Crystal, Space group, System, Method, Remark, Result
AlH2Cp adsorbed on Al-terminated γ-TiAl(110), -, -, RPBE//rev-vdW-DF2, "the same calculation in rev-vdW-DF2 missed its lab check; a bond is so stretched that an adsorbate may be little more than its pieces; some starts fell apart, so it may be short-lived", "formation energy (against AlH2Cp(g)) -1.33 eV; formation energy (reference species: Al(s), CH4(g), H2(g)) 5.83 eV"
clean Ru(0001), -, "reaction HfCp(NMe2)3 → C11H22HfN3* + H* (by C-H scission; HfCp(NMe2)3 = (cyclopentadienyl)tris(dimethylamido)hafnium) at a full inhibitor layer of benzotriazole (bound by benzotriazole → C6H5N3*; 1.9 per nm²), less one molecule per cell,, lateral cell area: 1.57 nm²", optB88-vdW//r2SCAN+rVV10, not checked against measurements, adsorbed-product state energy with respect to the isolated reactants -1.43 eV
aqueous-phase attack of the OH⁻ ion that cleaves the Si–N bond of Si(NH2)F2-NH2 (a cluster representing silicon nitride), -, "microsolvated by 3 extra waters, 1 mol/L etchant, associative route", LC-ωPBE-D3(BJ)/SMD//B3LYP-D4, this method missed its lab check; ωB97M-V's Si-N barriers are far below those from measured etch rates, maximum Gibbs energy rise from the reactants or any minimum to a later transition state at 25 °C 48.5 kJ/mol; common logarithm of the transition-state theory (TST) rate per bond per second in 1 molar etchant at 25 °C 4.3
Ru(CO)2_ads → Ru(CO)_ads + CO_ads step on the Ru/Si-terminated surface of CsCl-type RuSi(110), -, -, optB88-vdW//rev-vdW-DF2, the same calculation in rev-vdW-DF2 missed its lab check, activation barrier relative to the adsorbed reactant 0.70 eV
Au4/Ta(110), -, most stable flat-lying geometry, r2SCAN+rVV10, -, "smallest Au-Au separation within the cluster 2.87 Å; nearest-neighbour distance to surface Ta 2.68 Å; Q_Bader of the cluster -2.71 e; m_s of the cluster (Hirshfeld, net) 0.0 Bohr magnetons; adhesion energy relative to the free cluster frozen in its supported geometry (positive = bound) 14.50 eV"
amorphous 3:1:1 indium-gallium-zinc oxide, -, "Ga atom (bonded to 4 O; 3.45 Å from the defect) at an O vacancy (charge +2; the missing O was bonded to 2 In and 2 Zn; nearest metals Zn at 2.2 Å, In at 2.4 Å, In at 2.5 Å, Zn at 2.7 Å and Ga at 3.4 Å)", r2SCAN, "not checked against measurements; a learned potential made the glass; without the cell's charged background, about 0.2 eV higher per unit of positive charge; with the core hole its sign may differ", initial-state Ga 1s binding energy relative to the average for gallium in the defect-free film 0.27 eV; change in the atom's initial-state Ga 1s binding energy on introducing the defect 0.18 eV
Al3Zr, I4/mmm, "Ti-for-Al substitution, Al on 4c sites, Al3Zr prototype (D0_23)", r2SCAN, not checked against measurements; it's magnetic in only some functionals, "formation energy above that of the most favorable Ti site, at the Al-rich extreme where the formation energy of a native defect falls to zero 3.70 eV; formation energy above that of the most favorable Ti site, at the Zr-rich extreme where the formation energy of a native defect falls to zero 0.71 eV; formation energy above that of the most favorable Ti site, for chemical potentials at the middle of their allowed range 1.83 eV"
wurtzite AlN with Y on 25% of the cation sites, -, "stress-free, one quasi-random Al36Y12N48 cell, uniform polarization reversal through the layered hexagonal structure", PBEsol, -, "½ΔP on switching, c-axis component 111.0 μC cm⁻²"
amorphous 2:2:1 indium-gallium-zinc oxide, -, "14 Zn atoms, no defects, quench #8", r2SCAN, not checked against measurements; a learned potential made the glass, σ of the initial-state Zn 1s CLS over atoms 0.29 eV; most negative initial-state Zn 1s XPS chemical shift from the mean binding energy -0.44 eV; max. initial-state Zn 1s BE shift (vs. the mean of these Zn atoms) 0.49 eV
am-InGaZnO4, -, "O atom (bonded to 1 In, 1 Ga and 1 Zn; 2.44 Å from the defect) at an O vacancy (charge 0; the missing O was bonded to 2 Ga and 1 Zn; nearest metals Ga at 1.4 Å, Ga at 1.5 Å, Zn at 2.8 Å, In at 2.9 Å and In at 3.4 Å)", r2SCAN, such values missed their lab check; a learned potential made the glass; includes a lasting rearrangement of the glass, nuclear quadrupole coupling constant C_Q of ¹⁷O 5.77 MHz; electric field gradient asymmetry parameter 0.22
"hydroxylated ZrO2(-111) in the monoclinic phase, with 4.5 bridging OH/nm²", -, "reaction O-H* + Hf(NMe2)4 → O-Hf(NMe2)3* + HNMe2 (Hf(NMe2)4 = tetrakis(dimethylamido)hafnium) at a full inhibitor layer of butanal (bound by butanal + H* → C4H9O*; 3.0 per nm²), less one molecule per cell,, 1.33 nm² slab cell, gas phase at 10 Pa", transition-state theory on optB88-vdW//r2SCAN+rVV10, not checked against measurements; an unconfirmed saddle; the separated products may be too high; with estimated vibrations, "common logarithm of the net per-site reaction rate in s⁻¹ at 150 °C, competition from other reactions ignored 4.1; common logarithm of the net per-site reaction rate in s⁻¹ at 250 °C, competition from other reactions ignored 4.1; common logarithm of the net per-site reaction rate in s⁻¹ at 350 °C, competition from other reactions ignored 3.3"
the reaction C2H5* → CH3* + CH2* on Al/Ir-terminated IrAl(110), -, -, optB88-vdW//rev-vdW-DF2, not checked against measurements, reaction energy for separately adsorbed reactants and products 0.46 eV
a-HfO2 slab with 6.7 surface OH per nm², -, "reaction Hf(NMe2)4 → HfC8H24N4(H)* (in which the surface's O-H bond parts, with what it took from the surface in brackets; Hf(NMe2)4 = tetrakis(dimethylamido)hafnium) at a full inhibitor layer of chlorotrimethylsilane (bound by SiMe3Cl + H* → SiC3H9* + HCl; 2.5 per nm²), less one molecule per cell,, 1.19 nm² slab cell, gas phase at 10 Pa", transition-state theory on ωB97M-V//r2SCAN+rVV10, "not checked against measurements; a product has no bond to the surface, and might desorb; one patch of a glass that a learned potential made; the product can fall back, so it assumes a further step that takes 1 s; with estimated vibrations", "common logarithm of the net per-site reaction rate in s⁻¹ at 150 °C, competition from other reactions ignored -9.0; common logarithm of the net per-site reaction rate in s⁻¹ at 250 °C, competition from other reactions ignored -11.3; common logarithm of the net per-site reaction rate in s⁻¹ at 350 °C, competition from other reactions ignored -12.8"
the gas-phase ion-pair formation e⁻ + NbCl5 → NbCl4⁺ + Cl⁻ + e⁻, -, -, r2SCAN-D4//ωB97X-D3(BJ), not checked against measurements, thermochemical reaction threshold ΔE(0 K) 7.13 eV
O vacancy in the vicinity of the a-InGa3Zn2O8/a-Al2O3 interface, -, "4.9 Å into the amorphous InGa3Zn2O8 from interface 1, total charge +2, reaction: H in the O vacancy + H on a nearby anion → the vacancy + H2", HSE06 + transition-state theory with a kT/h prefactor, one path at one site in one model; not checked against measurements, "order of magnitude, log10(k/s⁻¹), of the forward rate with zero-point vibrational energy correction at 125 °C 0.5; order of magnitude, log10(k/s⁻¹), of the forward rate with zero-point vibrational energy correction at 400 °C 5.8"
an O vacancy near the interface of SiO2 on Si(001) (model 2), -, "1.4 Å into the Si from interface 1, total charge 0, reaction: Si-Si + HF → Si-F + H-Si", HSE06 + transition-state theory with a kT/h prefactor, one path at one site in one model; may include a change elsewhere in the stack; not checked against measurements, "order of magnitude, log10(k/s⁻¹), of the forward rate with zero-point vibrational energy correction at 125 °C -5.1; order of magnitude, log10(k/s⁻¹), of the forward rate with zero-point vibrational energy correction at 400 °C 2.5; decadic logarithm of the ZPVE-corrected rate constant of the reverse reaction in s⁻¹ at 125 °C -10.1; decadic logarithm of the ZPVE-corrected rate constant of the reverse reaction in s⁻¹ at 400 °C -0.4"
aqueous-phase ligand substitution [Cu(H2O)6]²⁺ + C7H4O3²⁻ → [Cu(C7H4O3)(H2O)4] + 2 H2O, -, "ligand, in any protonation state: salicylate", PBE0-D3(BJ)/SMD//B3LYP-D4 with 12 explicit outer waters, the same calculation in ωB97M-V/SMD missed its lab check; the method's mean absolute error on like measurements is 2.2 log units, log K for binding at 25 °C 14.8
wurtzite AlN co-doped with Mg (16.7% of cation sites) and Ti (16.7% of cation sites), -, "(0001)-oriented film at -1% biaxial strain, single Al32Mg8Ti8N48 special quasirandom structure", r2SCAN+rVV10, -, "cell volume per cation 21.75 Å^3; lattice parameter ratio c/a 1.601; mean u parameter 0.3827; (σ_xx + σ_yy)/2 with z along the plane normal, tensile positive -3.8 GPa"
reaction RhClBr(g) + e⁻ → RhCl⁺(g) + Br(g) + 2e⁻, -, -, CCSD(T)//ωB97X-D3(BJ), not checked against measurements, thermochemical reaction threshold ΔE(0 K) 11.59 eV
α-cristobalite SiO2(101) with 4.9 Q³ silanols/nm², -, "N atom (in C16H42N4Zr; bonded to 2 C and Zr; one of 2 alike) of reacted Zr(NEt2)4 (turned into C16H42N4Zr (with H2 from the slab, on O)), areal coverage of 0.61 per square nanometer", PBEsol ΔSCF on r2SCAN+rVV10 geometries, not checked against measurements; other products may be lower, core-level N 1s binding-energy shift (relative to N bonded to 2 C and Zr in gaseous Zr(NEt2)4) 0.83 eV
gas-phase proton-transfer reaction AlCl3 + HI → AlCl2I + HCl, -, -, PW6B95-D3(BJ)//ωB97X-D3(BJ), -, ΔH_rxn at 298 K 10.5 kJ/mol
the transition state in the aqueous oxidation of the Ge-Sn bond of GeH3-SnH3 (a cluster model of GeSn) by peracetic acid, -, "3 further explicit waters, etchant at 1 mol/L, one-step oxidation; at this point: Ge-O forms, Sn-O forms, Ge-Sn breaks and O-O breaks", ωB97M-V/SMD//B3LYP-D4, "probably too high, as this functional overestimates saddles with a long O-O bond", Wiberg bond order (WBO) of the germanium–tin bond to the leaving group 0.69; IAO partial charge of the central Ge 0.26 e; partial charge on the leaving tin from intrinsic atomic orbital analysis 0.67 e; forming-bond Ge–O Wiberg index 0.23
AlCp adsorbed on Al/Co-terminated CoAl(110), -, -, RPBE//rev-vdW-DF2, the same calculation in rev-vdW-DF2 missed its lab check on binding energies, adsorption free energy in the harmonic approximation at 200 °C and 10 Pa -1.07 eV; adsorption free energy in the harmonic approximation at 300 °C and 10 Pa -0.83 eV; adsorption free energy in the harmonic approximation at 400 °C and 10 Pa -0.59 eV
CuAl2, I4/mcm, "free-standing 0.62 nm diameter [110] nanowire, 18 atoms per repeat, as Al12Cu6, 300 K, current along the wire", RPBE on rescaled r2SCAN geometries, "not checked against measurements; run without spin, though it may be magnetic", ballistic Landauer conductance 5.13 G₀; ballistic conductance per unit cross-sectional area 1.25 ×10¹⁵ S/m²; ballistic conductance per unit area relative to bulk 1.42; electrical conductivity normalized to the bulk value for the same constant relaxation time 1.13
F_i in a-In-Ga-Zn-O (In:Ga:Zn = 5:1:3), -, "fluoride site at q = -1, bond lengths F–In 2.14 Å and F–Zn 2.21 Å, E_F at the CBM, referenced to ½F2", HSE06, a learned potential made the glass; not checked against measurements; one site in one model, "E_form, charge state -1 -2.76 eV"
aqueous [Hf(CH4N2O)(OH)4(H2O)], -, "octahedral, singlet, ligand bound by 1 carbonyl O; ligand, in any protonation state: urea", ωB97M-V/SMD//B3LYP-D4 with no outer waters, -, energy of the highest occupied molecular orbital -10.253 eV; LUMO eigenvalue (state may have diffuse character) 0.673 eV; gas-to-solution transfer energy (continuum solvent model) -186.1 kJ/mol; dipole moment 14.86 D
3C-CSi, -, "Cd-for-Si substitution, charge -2, defect conc. 1E20 cm-3, w/o free-carrier scattering", HSE06 (partly with r2SCAN force constants) + T-matrix and Boltzmann transport, "the same calculation in r2SCAN missed its lab check on dopants that give free carriers; the defect's scattering is probably a little low; from a small supercell, whose images affect the defect strongly", mean phonon relaxation rate due to defect scattering at 2 THz 1.2 ns⁻¹; mean phonon relaxation rate due to defect scattering at 3 THz 19 ns⁻¹; mean phonon relaxation rate due to defect scattering at 4 THz 650 ns⁻¹; mean phonon relaxation rate due to defect scattering at 6 THz 68 ns⁻¹; mean phonon relaxation rate due to defect scattering at 8 THz 71 ns⁻¹; mean phonon relaxation rate due to defect scattering at 12 THz 91 ns⁻¹
WSi2, I4/mmm, "Ge on W's site at the stacking fault on (110), with a shift of 1/4[1-11]", r2SCAN, -, "Bader charge of Ge at the site nearest the fault plane -0.08 e; d_min(Ge–X) at the site nearest the fault plane, X = any neighboring atom 2.492 Å; Q_Bader(Ge), far from the fault 0.02 e; distance between Ge and its closest neighboring atom, far from the fault 2.659 Å; defect relaxation volume away from the fault, in the bulk-like region 7.3 Å^3"
amorphous gallium zinc oxide (Ga:Zn = 1:1 in atomic ratio) with interstitial hydrogen, -, "162-atom model no. 8, E_F = E_CBM, chemical potential from ½H2", DD-PBE0, a learned potential made the glass; not checked against measurements, "formation energy of the most favorable site in the +1 charge state -0.04 eV; energy of formation at the most favourable site (charge -1, only the hydride included at -1) -0.11 eV; minimum E_form over sites (q = -1, hydroxyl next to 2 trapped electrons) 0.11 eV"
single Ti atom on freestanding 1T-PtSe2 monolayer with one Se vacancy in the top Se layer, -, -, r2SCAN+rVV10, this method missed its lab check, "energy at the penetration transition state, referenced to the free atom -3.20 eV; energy relative to bulk Ti at the transition state for passing through 1.67 eV"
reaction Co(EtCp)2* + H* → Co(EtCp)* + EtCpH* on Si-terminated CoSi2(111), -, EtCpH: 1-ethylcyclopentadiene, RPBE//rev-vdW-DF2, this method puts whole depositions too far uphill, reaction energy for separately adsorbed reactants and products -0.52 eV
cubic O3Y2, -, "defect pair of a N-for-O substitution and the Y vacancy, lowest-energy structure taken separately for each charge", HSE06, the supercell may bias an open shell's anisotropy; not checked against measurements, "change in charged-state formation energy at E_F = VBM, q = +1, hydrostatic ΔV/V = -1.5% -6 meV; change in charged-state formation energy at E_F = VBM, q = +1, hydrostatic ΔV/V = +1.5% -17 meV; E_f(ε) − E_f(0) for charge state q = +1 with E_F at the VBM, biaxial strain ε = -2% in the (001) plane, most favorable orientation -162 meV; E_f(ε) − E_f(0) for charge state q = +1 with E_F at the VBM, biaxial strain ε = +2% in the (001) plane, most favorable orientation -91 meV; change in defect formation energy at -1% strain under uniaxial stress along [110] for charge state +1, most favorable orientation, Fermi level at the VBM -73 meV; change in defect formation energy at +1% strain under uniaxial stress along [110] for charge state +1, most favorable orientation, Fermi level at the VBM -21 meV"